Within DFT-r2SCAN, monoclinic Pb3Se7Zn4 (space group Cm) is found to have a direction-averaged hole mass m_h (harmonic mean) of 0.857 m_0.

Within DFT-r2SCAN, tetragonal AgPd2Sr2 (space group P4/mbm) is found to have a ΔE_f of -0.5 eV/atom.